Computed values

HSE06 hybrid DFT gives a neutral Cu interstitial in vacancy-ordered double perovskite K2TiCl6 (space group Fm-3m) (36-atom cell) a theoretical largest spacing between adjacent energy levels near the Fermi level of 1.507 eV and a total magnetic moment per cell of 1 μ_B.
r2SCAN+D3(BJ) predicts that a neutral Rb vacancy defect (Vac_Rb) in Zn2Rb2OS2 (space group C2/m) (28-atom cell) has a theoretical largest spacing between adjacent energy levels near the Fermi level of 3.107 eV and a theoretical HOMO-LUMO gap of 0.000 eV.
HSE06 hybrid DFT predicts that a neutral S vacancy defect (Vac_S) (next to 3 Co and 1 Mg) in Co4ZnMgS8 (space group F-43m) (28-atom cell) has a theoretical largest spacing between adjacent energy levels near the Fermi level of 1.094 eV and a theoretical HOMO-LUMO gap of 1.094 eV.
HSE06 hybrid DFT predicts that Al-site Zn (Zn_Al) in Ta2AlScO8 (space group P2/m) (1 in 4) (remark: doubtful: the moment doesn't fit the electron count, so bands are partly filled on this k-mesh) has a theoretical largest spacing between adjacent energy levels near the Fermi level of 3.639 eV, a theoretical HOMO-LUMO gap of 0.000 eV, a total magnetic moment per cell of 0.501 μ_B and a maximum local spin moment of 0.040 μ_B.
HSE06 hybrid DFT predicts that vacancy-ordered double perovskite TiRb2Br6 has a theoretical largest spacing between adjacent energy levels near the Fermi level of 2.629 eV and a theoretical HOMO-LUMO gap of 2.629 eV.
SG4 predicts that Al3Ga2InSb6 (space group Pm) has a theoretical largest spacing between adjacent energy levels near the Fermi level of 0.525 eV and a theoretical HOMO-LUMO gap of 0.525 eV.
r2SCANh gives BeO (space group P42/mnm) a theoretical largest spacing between adjacent energy levels near the Fermi level of 9.015 eV and a theoretical HOMO-LUMO gap of 9.015 eV. Experiment gives BeO (P63mc) a band gap of 10.6 eV.
HSE06 hybrid DFT gives Zn-site In (In_Zn) in ZnHg2MgS4 (space group R3m) (1 in 4) a theoretical largest spacing between adjacent energy levels near the Fermi level of 1.192 eV and a theoretical HOMO-LUMO gap of 0.000 eV.
EV93 gives Pb substituting for Zn in zinc-blende ZnSe (space group F-43m) (6.25% Pb) a theoretical largest spacing between adjacent energy levels near the Fermi level of 1.357 eV and a theoretical HOMO-LUMO gap of 1.357 eV. Measurements on undoped ZnSe (zincblende, F-43m) find a band gap of 2.7 eV (298 K).
rev-vdW-DF2 gives NbOBrI2 (space group C2) a theoretical largest spacing between adjacent energy levels near the Fermi level of 1.067 eV and a theoretical HOMO-LUMO gap of 1.067 eV.
RS-DDH gives Al2InSc2N5 (space group I4mm) a theoretical largest spacing between adjacent energy levels near the Fermi level of 1.605 eV and a theoretical HOMO-LUMO gap of 1.605 eV.
DFT (PBEsol) predicts that Pb8SSe3Te4 (space group R-3m) has a theoretical largest spacing between adjacent energy levels near the Fermi level of 0.363 eV and a theoretical HOMO-LUMO gap of 0.363 eV.